compound	space group	system	theory	remark	result
ordered Hf0.5Zr0.5O2	Pc	N replacing O, polar orthorhombic polymorph, (001) planes occupied alternately by hafnium and zirconium, defect of net charge -1 at the oxygen position 2.12 to 2.24 Å from 2 Hf and 2.15 to 2.26 Å from 2 Zr	r²SCAN	such values missed their lab check	ΔEB(O 1s) w.r.t. perfect bulk (initial-state approx., 1 atom, 3.4 Å from defect center) -0.16 eV; initial-state O 1s core-level binding-energy shift relative to the perfect crystal (single atom 3.5 Å from the defect center, lower value of the 2 inequivalent sites at that distance) -0.16 eV; O 1s BE(defective) − BE(pristine), initial state only, single atom, higher-valued of 2 kinds of site at 3.5 Å from the defect centre -0.10 eV; ΔEB(O 1s) w.r.t. perfect bulk (initial-state approx., 1 atom, 3.7 Å from defect center) -0.22 eV; ΔEB(O 1s) w.r.t. perfect bulk (initial-state approx., 1 atom, 4.2 Å from defect center) -0.24 eV; ΔEB(O 1s) w.r.t. perfect bulk (initial-state approx., 1 atom, 4.3 Å from defect center) -0.24 eV
AlN (0001) face bearing NH3 on one in four first-layer Al atoms and NH2 on all the others, once Cl has displaced 1.0 NH2/nm²	-	reaction NH2(surface) + HCl(g) → Cl(surface) + NH3(g), 1.00 nm² surface cell	r²SCAN+rVV10	not checked against measurements; the polar slab has an unscreened field	mean energy change of the reaction on going from zero to this coverage -1.14 eV
scandium-doped wurtzite AlN (25% of cation sites) with dopants only in alternate basal planes	-	stress: 0, cell: Al36Sc12N48, polarization reversal path: lowest found without constraints, formula units switched: 48	r²SCAN+rVV10	-	transition-state cell volume normalized per cation site 22.82 Å3; axial ratio c/a at the transition state 1.557; calculated bandgap energy (at the transition state) 3.40 eV
alpha-quartz SiO2	P3221	Sn on Si's site next to interstitial O, charge +2, spin 1, about C1 symmetry, nucleus: O with 2 Si at 1.57 to 1.65 Å, 3.43 Å from the atom with the most spin	HSE	-	oxygen-17 hyperfine interaction tensor eigenvalue closest to zero -2.12 MHz; ¹⁷O HFC principal value Aii (second largest in magnitude) -2.31 MHz; principal component of A(¹⁷O) with the largest absolute value -7.07 MHz; A_iso^core(¹⁷O) 1.09 MHz